Crystal & Symmetry & System & Method & Result \\
\hline
Cs2TeO3 & P321 & - & r2SCAN+rVV10 & calculated bandgap energy 3.82 eV \\
YCo5 & Imma & transition: Curie & PBE force theorem, mean field & mean-field Curie temperature from the magnetic force theorem 1277 K \\
Ni₂SiP & Pmn2₁ & - & r2SCAN meta-GGA & compression modulus 163 GPa \\
AcCdInO₄ & Pnma & - & r2SCAN meta-GGA & V/N 14.3 Å³ per atom \\